Calculations on Cd3Zn5Br16 (space group C2) with r²SCAN with spin-orbit coupling yield an electronic band gap E_g at the r²SCAN+SOC level of 3.24 eV.

With r²SCAN with spin-orbit coupling, we obtain for InAlSb2 (space group R3m) an electronic band gap E_g at the r²SCAN+SOC level of 0.72 eV.

With r²SCAN with spin-orbit coupling, we obtain for YBiB15C11N15H26Te3 (space group P1) an electronic band gap E_g at the r²SCAN+SOC level of 0.26 eV.